Computed values

Formula	Symmetry	System	Method	Remark	Result
N-substituted t-phase Hf0.5Zr0.5O2 (space group P42/nmc), 3.12% of anion sites N, 1.56% of O sites vacant for charge compensation	-	clamped to the polar phase's (001) plane at 0% biaxial strain, in its own lowest orientation, one quasi-random Hf16Zr16O61N2 cell	DFT-PBEsol	the same calculation in r2SCAN+rVV10 missed its lab check	energy relative to the polar Pca21 film 35.5 meV per formula unit
TiB2	P6/mmm	Ir migration by the vacancy mechanism, on Ti's site, paired with a vacancy of Ti	RPBE on r2SCAN geometries	not checked against measurements; may not be converged with the cell's size	solute-vacancy binding energy (positive if they attract) 0.85 eV
nickel atom replacing aluminum at the Σ3 [1-10](112) symmetric tilt grain boundary in IrAl of CsCl type	-	substituting on the most open Al site, one solute atom per 0.88 nm²	DFT (r2SCAN)	not checked against measurements	segregation energy from a substitutional site in bulk IrAl (negative if bound) 0.51 eV
ZrO2 in the antipolar orthorhombic phase, space group Pbca (No. 61)	-	clamped to the polar phase's (011) plane at -1% biaxial strain, in its own lowest orientation	HSE06 on r2SCAN+rVV10 geometries	not checked against measurements	calculated band gap 5.51 eV
ordered Hf0.5Zr0.5O2	P2_1, monoclinic	Cd dopant on a Hf site, an ordered alloy	DFT (r2SCAN)	this charge state isn't settled	distance from the Cd atom to its nearest neighbour, O (charge +1) 2.11 Å; displacement of the Cd atom from the lattice site (charge +1) 0.07 Å
hafnium nitride	Fm-3m, cubic	Cr diffusing by the vacancy mechanism, on Hf's site, paired with a vacancy of Hf	PBEsol on r2SCAN geometries	-	magnetic moment of Cr (at the transition state) 1.06 μB
gallium arsenide	-	vacancy-C pair (V_As–C_As), net spin 1 μB at charge +1 and 0 μB at charge 0	DFT (r2SCAN)	one charge is never the lowest (negative U); one charge would lose its carrier to a band; this method missed its lab check	transition level above valence band (+1/0) -0.12 eV; transition level below conduction band (+1/0) 1.08 eV
isolated slab with 6 metal-atom layers built from bulk ferroelectric Pca21 Hf0.5Zr0.5O2 in the (001) orientation	-	polar axis c, Hf and Zr in alternate planes, 1×2 cell, with 2 × (OH⁻ added on the positive face and H⁺ added on the negative face), doped with 2 Dy for Hf and 1 O vacancy per 53 Å² cell, dopants in the outermost cation layer at the polarization's negative face	one-shot HSE06 on r2SCAN+rVV10 orbitals and geometries	the same calculation in r2SCAN+rVV10 missed its lab check; includes a lasting rearrangement of the host; includes the doped film's leaving its phase with the dopants in the middle; includes a move of the O vacancy to the surface with the dopants in the middle	segregation energy from the film's middle (negative if favorable) 0.207 eV per Dy
a-Si3N4 with F and NH in a rearranged structure, after HF adsorption at 0.9 per nm²	-	1.16 nm² cell	r2SCAN+rVV10	a rebuilt layer, which a real surface needn't reach; one patch of a glass that a learned potential made	shift of the vacuum level from the unmodified surface (against the potential deep in the slab) -0.12 eV
amorphous In-Ga oxide (In:Ga = 1:2)	-	O atom (bonded to 1 In and 2 Ga; 3.44 Å from the defect) at interstitial H (charge +1; as a hydroxyl; nearest metals Ga at 2.3 Å, Ga at 2.7 Å, In at 2.7 Å, Ga at 2.8 Å and Ga at 2.9 Å)	LAK on r2SCAN geometries	such values missed their lab check; a learned potential made the glass; includes a lasting rearrangement of the glass	quadrupole coupling C_Q of ¹⁷O 4.69 MHz
amorphous InZnO_x (In/Zn = 5/1)	-	O atom (bonded to 4 In; 2.63 Å from the defect) at an O vacancy (charge +2; the missing O was bonded to 3 In and 1 Zn; nearest metals In at 2.2 Å, In at 2.3 Å, Zn at 2.7 Å, In at 2.7 Å and In at 3.4 Å)	DFT (r2SCAN)	not checked against measurements; a learned potential made the glass; without the cell's charged background, about 0.2 eV higher per unit of positive charge; with the core hole its sign may differ	initial-state O 1s binding-energy shift (relative to its element's mean in the defect-free film) 0.36 eV; initial-state O 1s binding-energy shift (relative to the same atom without the defect) -0.07 eV
aluminum nitride	-	S-B pair (S_N–B_Al), charge 0, spin 1/2, about Cs symmetry	PBEsol on HSE06 geometries	this charge is never the stable one	net spin on all the Al atoms 0.30 electrons; net spin on all the B atoms 0.41 electrons; net spin on all the N atoms 0.27 electrons; net spin on all the S atoms 0.02 electrons
CH3CHCH* → CH3CCH* + H*, Al/Cu-terminated η2-CuAl(001), axes b < c < a	-	-	optB88-vdW//rev-vdW-DF2	not checked against measurements	reaction energy (each species adsorbed separately) 0.07 eV
gaseous SeCl(NHtBu)	-	name: (tert-butylamido)chloroselenium	binary-encounter-Bethe (BEB) theory on Hartree-Fock orbitals with an ωB97M-V threshold	not checked against measurements	electron energy at the peak of the ionization cross section 72 eV
glassy Y2Si2O7	-	one Ar atom, at one cell's bottleneck, in a ring of 3 Y, 2 Si and 5 O atoms, centred 1.37 Å from the nearest atom of the undisturbed glass, closest contact Ar to O 2.49 Å	r2SCAN+rVV10	a learned potential made the glass; bonds of the glass change	length of the hop over the barrier 5.7 Å; largest net move of an atom of the glass in the hop over the barrier 1.0 Å; barrier of that single hop from its shallower side (at coarser settings) 0.76 eV; barrier of that single hop from its deeper side (at coarser settings) 2.51 eV
tungsten disilicide	I4/mmm, tetragonal	Ca dopant on a W site	RPBE on r2SCAN geometries	not checked against measurements; may not be converged with the cell's size	solution energy (against bulk Ca and bulk W) 3.72 eV
C	Fd-3m	N on C's site next to O on C's site, charge 0, Cs symmetry, atom: the defect's N, with 3 C as neighbours	HSE06 at r2SCAN's lattice	-	single-atom (Einstein) wavenumber (stiffest axis, with all other atoms held) 1014 cm-1
ordered In0.25Al0.75As	P-43m, cubic	Ga dopant on an In site, an ordered alloy, in the growth that favours it most, with chemical potentials relative to the elements of -0.9 eV for Ga and -0.78 eV for In	r2SCAN with HSE06 band edges	not checked against measurements	formation energy with Fermi level at valence band top (charge 0) -0.06 eV; formation energy with Fermi level in mid gap -0.06 eV
α-cristobalite SiO2(101) with a trimethylsiloxy grafting density of 2.4 nm⁻² and 2.4 OH groups per nm²	-	band of the symmetric C-H stretch of CH3 bonded to Si (3 modes per cell) at the reacting site before the step O-H* + HfCl4 → O-HfCl3* + HCl, 1.6 nm² cell	DFT-PBEsol	such values missed their lab check in r2SCAN+rVV10; one of several forms of this termination	harmonic wavenumber (intensity-weighted mean) 2951 cm-1
Mg at the coincidence interface of Rh(111) with Ta-terminated WC-type TaN(0001)	-	one solute atom per 1.00 nm², matched at 16:13 surface cells, rotated by 13.9°, TaN strained by 1.5% and 1.5%	DFT (r2SCAN)	not checked against measurements; an idealized interface, with no sites tried inside the TaN; the host has moments that may be an artifact; the conductor would break within itself first	free-surface segregation energy from a substitutional site in bulk Rh (negative if bound) (solute on the Rh fracture surface) -0.76 eV
gas-phase dissociation LaH(OEt)2⁻ → La(OEt)2 + H⁻	-	-	ωB97M-V//ωB97X-D3(BJ)	not checked against measurements	dissociation energy at 0 K 2.56 eV
hydroxylated α-Al2O3(0001), with 15.3 bridging OH per nm²	-	reaction O-H* + O-SiH(NMe2)2* → (O)2SiH(NMe2)* + HNMe2 (later ligand exchange; following O-H* + SiH(NMe2)3 → O-SiH(NMe2)2* + HNMe2; the grafted Si is bonded to one O of the surface), 1.37 nm² cell	rev-vdW-DF2//r2SCAN+rVV10	not checked against measurements	reaction energy (to the separated products, at the best site found) 0.12 eV
glassy GeSe2	-	reaction Se-Se + H2S → Se-SH + H-Se of one molecule with one Se-Se bond, at one 2.34 Å bond picked for a low transition state and for a low product, with the attacked Se bonded to 1 Se and 1 Ge, and the leaving Se to 1 Se and 1 Ge at an angle of 101° to the bond	r2SCAN+rVV10	barely checked against measurements; a learned potential made the glass; other bonds change too; probably about 0.2 eV too low, to judge by coupled cluster on molecules; a higher saddle may lie on the way; counted from a lower form of the glass	transition-state energy (relative to the free gas and the empty glass) 0.72 eV
dinickel silicide	Pnma, orthorhombic	S interstitial, another low site, S next to 4 Ni and 2 Si, host Si displaced off the lattice sites, 1.04 Å from the nearest ideal Si site	r2SCAN+rVV10 on rescaled r2SCAN geometries	not checked against measurements; the small cell strains the interstitial, raising its energy	relative energy (above r2SCAN's most stable site, which has S next to 4 Ni and 2 Si; without zero-point energy) 0.16 eV